crystal  space group  functional  result
monoclinic CdIrBr₆  C2/m  r2SCAN+rVV10  hole effective mass at 17° from the c axis 4.8 m_0; hole eff. mass (b direction) 8.0 m_0; effective mass of holes at 17° to the bc-plane normal 9.0 m_0
orthorhombic CaRhPt  Imma  r2SCAN  n(Rh 4d) per atom summed over filled states 8.5; rhodium 4d band centre (filled states only, Fermi level at zero) -2.12 eV; n(Pt 5d) per atom summed over filled states 9.1; platinum 5d band centre (filled states only, Fermi level at zero) -3.41 eV
orthorhombic TaRu₃P₂  Pmc2₁  r2SCAN  mean atomic volume 13.6 Å³/atom
orthorhombic CaZn₃  Pnma  r2SCAN  free-carrier plasma frequency 4.54 eV; root-mean-square Fermi velocity 6.01 ×10⁵ m/s; resistivity–mean free path product (ρλ) 15.5 ×10⁻¹⁶ Ω m²; minimum plasma frequency 4.23 eV; largest intraband plasma frequency 4.74 eV; ρλ product along the best axis 14.3 ×10⁻¹⁶ Ω m²